tetragonal ordered Sr0.5Ca0.5MoO4 (I-4, #82), 1 + 1 superlattice
functional: MS-PBEl
remark: doubtful
harmonic average of the effective mass of holes over crystal directions: 2.400 m0

monoclinic AgAuP2O4 (Pm, #6), 1 + 1 superlattice
functional: HLE17
remark: doubtful
harmonic average of the effective mass of holes over crystal directions: 0.406 m0

Cs2CAs2 (C2/m)
functional: DFT (PBEsol)
remark: doubtful
harmonic average of the effective mass of holes over crystal directions: 0.949 m0

tetragonal ordered Fe2TiSi0.5Ge0.5 (P4/mmm, #123), 1 + 1 superlattice
functional: SCAN+rVV10
harmonic average of the effective mass of holes over crystal directions: 0.454 m0

trigonal GdLuO3 (P3m1, #156), 1 + 1 superlattice
functional: r²SCAN+SOC
harmonic average of the effective mass of holes over crystal directions: 0.998 m0
maximum spin magnetic moment on a single atom: 6.725 Bohr magnetons
largest orbital moment magnitude on any atom: 0.004 Bohr magnetons

orthorhombic ordered SnSbO2I0.5Cl0.5 (Amm2, #38)
functional: DFT-LDA
harmonic average of the effective mass of holes over crystal directions: 5.288 m0

CsKNbVN4 (F-43m), 1 + 1 superlattice
functional: DFT (PBEsol)
remark: doubtful
harmonic average of the effective mass of holes over crystal directions: 0.365 m0

orthorhombic ordered Sn0.5Ge0.5Se2 (P2221, #17), 2 + 2 superlattice
functional: DFT (r2SCAN)
remark: doubtful
harmonic average of the effective mass of holes over crystal directions: 0.514 m0

orthorhombic ordered Rb0.5K0.5NbO3 (Amm2, #38), 2 + 2 superlattice
functional: hybrid DFT (HSE06)
remark: doubtful
harmonic average of the effective mass of holes over crystal directions: 1.561 m0

cubic calcium metagermanate perovskite (Pm-3m, #221)
functional: HISS
harmonic average of the effective mass of holes over crystal directions: 0.911 m0

tetragonal Sr3MgSe4 (P4/mmm, #123)
functional: SCAN+rVV10
harmonic average of the effective mass of holes over crystal directions: 0.495 m0

orthorhombic ordered Ga0.5In0.5P0.25As0.75 (Pmm2, #25)
functional: hybrid DFT (HSE06)
harmonic average of the effective mass of holes over crystal directions: 0.123 m0

tetragonal ordered InBr0.5Cl0.5 (P4/mmm, #123), 1 + 1 superlattice
functional: DFT (r2SCAN)
harmonic average of the effective mass of holes over crystal directions: 0.246 m0

orthorhombic RbKAgP (Ama2, #40)
functional: PBEsol+D3(BJ)
remark: doubtful
harmonic average of the effective mass of holes over crystal directions: 2.061 m0

monoclinic ordered CaSn2Se1.5S1.5 (P2/m, #10), 1 + 1 superlattice
functional: hybrid DFT (HSE06)
harmonic average of the effective mass of holes over crystal directions: 0.195 m0

monoclinic Rb4CuAgP2 (C2/m, #12), 1 + 1 superlattice
functional: DFT (r2SCAN)
harmonic average of the effective mass of holes over crystal directions: 1.875 m0